Computed values

| compound | space group | functional | result |
|---|---|---|---|
| LaYIn3 | #63 | r2SCAN | mean Bader charge (La) 1.27 e; mean Bader charge (Y) 1.43 e; mean Bader charge (In) -0.90 e |
| johachidolite (CaAlB3O7) | - | r2SCAN | mean Bader charge (Ca) 1.67 e; mean Bader charge (Al) 2.59 e; mean Bader charge (B) 2.43 e; mean Bader charge (O) -1.65 e |
| CaMg2I6 | C2/m | r²SCAN+rVV10 | mean Bader charge (Ca) 1.50 e; mean Bader charge (Mg) 1.68 e; mean Bader charge (I) -0.81 e |
| Rb3TbEr2S6 | #12 | r²SCAN+rVV10 | mean Bader charge (Rb) 0.80 e; mean Bader charge (Tb) 1.96 e; mean Bader charge (Er) 1.98 e; mean Bader charge (S) -1.39 e |
| Y4RuPt | #15 | r2SCAN | mean Bader charge (Y) 1.32 e; mean Bader charge (Ru) -2.45 e; mean Bader charge (Pt) -2.83 e |
| NbRh | Pmma | r2SCAN | mean Bader charge (Nb) 1.09 e; mean Bader charge (Rh) -1.09 e |
| SrMnIrAs2 | #119 | r2SCAN | mean Bader charge (Sr) 1.43 e; mean Bader charge (Mn) 0.85 e; mean Bader charge (Ir) -0.77 e; mean Bader charge (As) -0.76 e |
| Ba2Pd4GaSb3 | P-4m2 | r2SCAN | mean Bader charge (Ba) 1.28 e; mean Bader charge (Pd) -0.64 e; mean Bader charge (Ga) 0.23 e; mean Bader charge (Sb) -0.09 e |